Calculations on the splitting of Si(OH)2F-OSiH3 (SiO2 model cluster) at the Si–O bond by H2O2 (its O–O bond remaining unbroken) under aqueous conditions (1 M etchant, 3 more waters treated explicitly, associative channel) with LC-ωPBE-D3(BJ)/SMD//B3LYP-D4 (remark: this method missed its lab check; the change with temperature is unreliable) yield a log10 of the Eyring rate per bond in s⁻¹ (80 °C, 1 mol/L of etchant) of -1.1.

Calculations on the reaction O-H* + HfI4 → O-HfI3* + HI at a full inhibitor layer of bis(dimethylamino)dimethylsilane (bound by SiMe2(NMe2)2 + H* → SiC4H12N* + C2H7N; 2.1 per nm²), less one molecule per cell, on amorphous SiO2 film surface with an areal OH density of 4.1/nm² (10 Pa gas pressure, 1.45 nm² cell) with transition-state theory on ωB97M-V//r2SCAN+rVV10 (remark: not checked against measurements; an unconfirmed saddle; one patch of a glass that a learned potential made; the reference layer relaxed to a lower form; the separated products may be too high; the slab has a lower form; with estimated vibrations) yield a log10 of the net rate per site in s⁻¹, ignoring competing reactions (150 °C) of 3.8, a log10 of the net rate per site in s⁻¹, ignoring competing reactions (250 °C) of 3.5 and a log10 of the net rate per site in s⁻¹, ignoring competing reactions (350 °C) of 2.8.